{"formula": "CsS₂Y", "sg": "R3̄m", "xc": "r²SCAN+rVV10", "average volume per atom [Å3/atom]": 28.7}
{"formula": "CuTiV₂", "sg": "F4̄3m", "xc": "r2SCAN", "intrinsic resistivity at 300 K [micro-ohm cm]": 37.2}
{"formula": "GaHf₂O", "sg": "R3m", "case": "with the lattice vectors of Ti₂GaO", "xc": "HSE06", "average DOS within approximately ±0.2 eV of the Fermi level [states/eV per atom]": 0.492, "avg. Fermi velocity v_F [10⁵ m/s]": 3.552}
{"formula": "Ag₂KNaSe₂", "sg": "P3̄m1", "xc": "PBEsol", "ΔH_f [eV/atom]": -0.62}
{"formula": "AgPdSc₂", "sg": "Fm3̄m", "xc": "HSE06", "average volume per atom [Å3/atom]": 19.0}
{"formula": "Al2Ga2NAs3", "sg": "Pmm2", "xc": "HSE06", "average volume per atom [Å3/atom]": 19.2}
{"formula": "AsIS", "sg": "C2/m", "xc": "HSE06+D3(BJ)", "average electron effective mass [m_0]": 0.22}
{"formula": "Y2OsAgC", "sg": "P4/mmm", "xc": "HSE06", "bulk modulus [GPa]": 125}
{"formula": "BaSrCu2Sb2", "sg": "Imm2", "xc": "SevenNet-l3i5 (machine-learned potential)", "bulk modulus [GPa]": 45}
{"formula": "Sc3RuPt2", "sg": "P4/mmm", "xc": "r²SCAN+D3(BJ)+SOC", "average DOS within approximately ±0.4 eV of the Fermi level [states/eV per atom]": 0.359}
{"formula": "Hg3Ga3SbAs2Te3", "sg": "Cm", "xc": "HSE06", "calculated VBM–CBM gap [eV]": 0.00}
{"formula": "Hf₅Ta₃V₄", "sg": "I4mm", "xc": "HSEsol", "calculated VBM–CBM gap [eV]": 0.00}